DFT results

Mg$_2$Y$_3$CrS$_8$ (space group R-3m, No. 166), neutral sulfur vacancy ($\mathrm{V_{S}}$) (next to 1 Mg and 3 Y), cell size N$_{atoms}$ = 28; PBEsol+DMFT; largest long-lived d-shell local moment in the paramagnetic state 3.173 μB; largest instantaneous d-electron local moment 3.357 μB
Zr$_2$Ni$_4$GaSb (space group C2/m, No. 12); PBEsol+DMFT; largest long-lived d-shell local moment in the paramagnetic state 0.070 μB; largest instantaneous d-electron local moment 1.030 μB; mass enhancement factor 1.188
Mo2VSe2Te4 (space group P3m1), As substituting for Se (site 1 of 2), 1 in 8; PBEsol+DMFT; largest long-lived d-shell local moment in the paramagnetic state 0.643 μB; largest instantaneous d-electron local moment 1.927 μB
HfNbSeSTe$_2$ (space group P1, No. 1); PBEsol+DMFT; largest long-lived d-shell local moment in the paramagnetic state 0.284 μB; largest instantaneous d-electron local moment 1.747 μB; mass enhancement factor 1.147
Y$_2$Mn$_3$FeSi$_4$ (space group P-4m2, No. 115); PBEsol+DMFT; largest long-lived d-shell local moment in the paramagnetic state 2.432 μB; largest instantaneous d-electron local moment 2.879 μB
CoPtNiAl (space group R3m, No. 160); PBEsol+DMFT; largest long-lived d-shell local moment in the paramagnetic state 0.547 μB; largest instantaneous d-electron local moment 1.487 μB; mass enhancement factor 1.914
Ca$_3$RhIn$_3$Ge$_2$ (space group P-62m, No. 189), (10-10) surface plane, 6.3 Å slab; PBEsol+DMFT; largest long-lived d-shell local moment in the paramagnetic state 0.047 μB; largest instantaneous d-electron local moment 1.081 μB; mass enhancement factor 1.017
Cr$_2$GaC (chromium gallium carbide) (space group R-3m, No. 166); PBEsol+DMFT; largest long-lived d-shell local moment in the paramagnetic state 0.530 μB; largest instantaneous d-electron local moment 1.988 μB
V$_3$S$_4$ (trivanadium tetrasulfide) (space group P6$_3$/m, No. 176); PBEsol+DMFT; largest long-lived d-shell local moment in the paramagnetic state 0.392 μB; largest instantaneous d-electron local moment 1.866 μB; mass enhancement factor 1.449
RuPdSi4 (space group R-3m); PBEsol+DMFT; largest long-lived d-shell local moment in the paramagnetic state 0.059 μB; largest instantaneous d-electron local moment 1.358 μB
ErCo₂Si₂ (space group I4/mmm); PBEsol+DMFT; largest long-lived d-shell local moment in the paramagnetic state 0.091 μB; largest instantaneous d-electron local moment 1.367 μB
VPt3 (space group Pm-3m), Cr substituting for V, 1 in 8; PBEsol+DMFT; largest long-lived d-shell local moment in the paramagnetic state 4.099 μB; largest instantaneous d-electron local moment 4.221 μB
LaRu$_2$Ge$_2$ (space group I4/mmm, No. 139), (100) surface plane, 4.3 Å slab; PBEsol+DMFT; largest long-lived d-shell local moment in the paramagnetic state 0.342 μB; largest instantaneous d-electron local moment 1.545 μB; mass enhancement factor 1.361
YMnAu$_4$, slab model of the (110) surface, thickness ≈ 8 Å, Ag substituted for the outermost Au; PBEsol+DMFT; largest long-lived d-shell local moment in the paramagnetic state 3.910 μB; largest instantaneous d-electron local moment 3.988 μB
LaCu$_2$O$_4$ (space group I4$_1$/a, No. 88), mercury atom occupying a copper lattice site ($\mathrm{Hg_{Cu}}$), 1/8 substitution; PBEsol+DMFT (remark: doubtful: the cells may differ in a second way, such as a distortion that only some of them made, so their differences needn't come from the stated change); largest long-lived d-shell local moment in the paramagnetic state 0.698 μB; largest instantaneous d-electron local moment 0.910 μB
ScTi2Co3 (space group P4/mmm); PBEsol+DMFT; largest long-lived d-shell local moment in the paramagnetic state 0.416 μB; largest instantaneous d-electron local moment 1.620 μB
Co$_4$Ga$_3$Ge (space group P4/mmm, No. 123), (110) surface plane, 4.0 Å slab; PBEsol+DMFT; largest long-lived d-shell local moment in the paramagnetic state 0.767 μB; largest instantaneous d-electron local moment 1.522 μB; mass enhancement factor 2.302
Fe4Co2SnSi (space group P-4m2); PBEsol+DMFT; largest long-lived d-shell local moment in the paramagnetic state 2.515 μB; largest instantaneous d-electron local moment 2.717 μB
WMoSe$_4$ (space group R3m, No. 160), neutral antisite selenium on the molybdenum sublattice ($\mathrm{Se_{Mo}}$), cell size N$_{atoms}$ = 24; PBEsol+DMFT; largest long-lived d-shell local moment in the paramagnetic state 0.327 μB; largest instantaneous d-electron local moment 1.787 μB
Ir$_3$Co (space group Pmmm, No. 47); PBEsol+DMFT; largest long-lived d-shell local moment in the paramagnetic state 0.558 μB; largest instantaneous d-electron local moment 1.596 μB
MnAl$_{11}$Au (space group Cm, No. 8); PBEsol+DMFT; largest long-lived d-shell local moment in the paramagnetic state 0.485 μB; largest instantaneous d-electron local moment 1.967 μB
Nb₂WCN₂ (space group P6̄m2, No. 187), S_N center, 1 of 8 replaced; PBEsol+DMFT; largest long-lived d-shell local moment in the paramagnetic state 0.071 μB; largest instantaneous d-electron local moment 1.634 μB
FeCoNiGa (space group I-4m2, No. 119), neutral antisite iron on the gallium sublattice ($\mathrm{Fe_{Ga}}$), cell size N$_{atoms}$ = 32; PBEsol+DMFT; largest long-lived d-shell local moment in the paramagnetic state 2.343 μB; largest instantaneous d-electron local moment 2.610 μB
Nb$_5$Pd$_2$ (space group I4/mmm, No. 139), (100) surface plane, 4.9 Å slab; PBEsol+DMFT; largest long-lived d-shell local moment in the paramagnetic state 0.306 μB; largest instantaneous d-electron local moment 1.843 μB; mass enhancement factor 1.185
layered lithium niobite, ruthenium atom occupying a lithium lattice site ($\mathrm{Ru_{Li}}$), 1/8 substitution; PBEsol+DMFT; largest long-lived d-shell local moment in the paramagnetic state 0.833 μB; largest instantaneous d-electron local moment 1.143 μB
Cu$_2$InO$_4$ (space group I4$_1$/a, No. 88), neutral antisite indium on the copper sublattice ($\mathrm{In_{Cu}}$), cell size N$_{atoms}$ = 28; PBEsol+DMFT; largest long-lived d-shell local moment in the paramagnetic state 0.595 μB; largest instantaneous d-electron local moment 0.882 μB
Ca3Cu2O4Br2 (space group I4/mmm); PBEsol+DMFT; largest long-lived d-shell local moment in the paramagnetic state 0.504 μB; largest instantaneous d-electron local moment 0.864 μB
gamma-Nb4N3 (space group I4/mmm), Co substituting for Nb (5-fold site), 1 in 20; PBEsol+DMFT; largest long-lived d-shell local moment in the paramagnetic state 1.829 μB; largest instantaneous d-electron local moment 1.974 μB
FeNi$_2$S$_4$ (space group I4$_1$/amd, No. 141); PBEsol+DMFT; largest long-lived d-shell local moment in the paramagnetic state 0.465 μB; largest instantaneous d-electron local moment 1.909 μB
HfCo$_4$Zn$_8$ (space group C2/m, No. 12), neutral antisite cobalt on the zinc sublattice ($\mathrm{Co_{Zn}}$) (12-fold site), cell size N$_{atoms}$ = 26; PBEsol+DMFT; largest long-lived d-shell local moment in the paramagnetic state 0.680 μB; largest instantaneous d-electron local moment 1.523 μB
Ni$_2$AuSn$_2$Sb$_2$ (space group R-3m, No. 166); PBEsol+DMFT; largest long-lived d-shell local moment in the paramagnetic state 0.056 μB; largest instantaneous d-electron local moment 0.959 μB; mass enhancement factor 1.129
MnCo$_2$Ga$_3$ (space group P4/mmm, No. 123); PBEsol+DMFT; largest long-lived d-shell local moment in the paramagnetic state 2.797 μB; largest instantaneous d-electron local moment 3.141 μB